{"formula": "AlSi5B23", "sg": "Cm, monoclinic", "xc": "r2SCAN+rVV10", "magnetic moment per atom [μB/atom]": 0.00}
{"formula": "AgCd2AlTe4", "sg": "I-42m, tetragonal", "xc": "r2SCAN+rVV10", "magnetic moment per atom [μB/atom]": 0.00}